{"formula": "Cu self-diffusion along the Σ13 (320)[001] symmetric tilt grain boundary in fcc Cu", "xc": "RPBE", "remark": "the same calculation in r2SCAN missed its lab check; may depend on the cell's width", "migration barrier of the Cu vacancy (along [2-30]) [eV]": 0.49, "migration barrier of the Cu self-interstitial (along [2-30]) [eV]": 1.08}